Computed values

tetragonal RhPdIn2 (space group P4/mmm, tetragonal), started as P4/mmm (form 2); PET-OMat-S (machine-learned potential); cell volume per atom: 18 A^3/atom
γ-nickel orthosilicate, +3% biaxial strain in the (001) plane; r2SCAN; density ρ: 5.163 g/cm3; avg. NN distance r_NN: 1.773 Å; shortest Ni nearest-neighbour distance: 2.028 Å; longest Ni–neighbour distance in the first coordination sphere: 2.121 Å; out-of-plane strain normal to (001): -2.338 % [experimental value: unstrained Ni2SiO4 (spinel, Fd-3m): density 5.346 g/cm³ (from X-ray cell)]
rhombohedral Cd2InBiO6 (space group R3, rhombohedral); SevenNet-0 (machine-learned potential); E_form: -1.1 eV atom⁻¹
orthorhombic Mg4La4BiAs3O2 (space group Amm2, orthorhombic); PBEsol; lowest zone-center optical phonon frequency (negative if imaginary): 69.28 cm^-1
tetragonal Ir3PtCu2 (space group P4mm, tetragonal); TPSS; DOS within ~0.2 eV of E_F: 1.027 states/eV per atom
monoclinic PbSi6C3Ge4 (space group Cm, monoclinic); SevenNet-0 (machine-learned potential); E_form: 0.2 eV atom⁻¹
triclinic GaAlBAs2P (space group P1, triclinic), P1 order with 56% unlike pairs; LAK; calculated band-gap energy: 1.1 eV
monoclinic Cu2ZnZrSe3Te (space group Cm, monoclinic); SevenNet-l3i5 (machine-learned potential); cell volume per atom: 24 A^3/atom
tetragonal Zr8V (space group I4/mmm, tetragonal); MACE-MPA-0 (machine-learned potential) (remark: not the ground state; without LO-TO splitting); ω_max(Γ): 127 cm^-1
RbHg2AlTe4 (space group I222); r2SCAN; calculated band-gap energy: 1.4 eV
monoclinic CuAg2VS3Se (space group Cm, monoclinic); PBEsol; lowest zone-center optical phonon frequency (negative if imaginary): 48.00 cm^-1
tetragonal Sr2Pd4As3 (space group I-4m2, tetragonal); vdW-DF3-opt1; cell volume per atom: 21 A^3/atom
monoclinic Sn2P3O10 (space group Cm, monoclinic), on the lattice of Pb2P3O10; vdW-DF-C09 (remark: doubtful: the average over energy may be far from the value at the Fermi level itself, and can even change the other way); DOS within ~0.4 eV of E_F: 0.229 states/eV per atom
trigonal BaLaPd2P2 (space group P-3m1, trigonal), -2.4% biaxial strain in the (0001) plane; PBEsol; cell volume per atom: 21 A^3/atom
hexagonal Sc6PtSe2 (space group P-62m, hexagonal); PBEsol; E_form: -1.0 eV atom⁻¹
tetragonal Sc5PdSn4 (space group P4/mmm, tetragonal); r2SCAN; cell volume per atom: 22 A^3/atom